First-principles data

When Ca2CuSn6 (Amm2) is calculated with r²SCAN, the average Bader charge of Ca is 1.38 e, the average Bader charge of Cu is -0.47 e and the average Bader charge of Sn is -0.38 e.
When SrPd4Si4 (I4/m) is calculated with r²SCAN, the shear modulus G is 41.0 GPa, the Young's modulus of elasticity is 110 GPa, the Poisson's ratio σ is 0.34, the D_calc is 6.48 g/cc, the bulk modulus is 117 GPa and the universal elastic anisotropy (A_U) is 2.1.
We ran r²SCAN on La2PtCu4Ge3 (P-4m2) and found that its unscreened free-carrier plasma energy ħω_p is 4.10 eV, its minimum unscreened plasma energy over polarizations is 3.11 eV, its lowest-energy plasmon is 14.15 eV, its plasmonic figure of merit −ε′/ε″ at 633 nm is 0.27, its solar energy absorption of an opaque layer is 42 % and its visible light transmittance of a 10 nm film is 30 %.
We ran r2SCAN+rVV10 on CsRbNaP (P-3m1) and found that its valence-band hole effective mass within the ab plane is 4.2 m0 and its m_h* (∥ c) is 5.2 m0.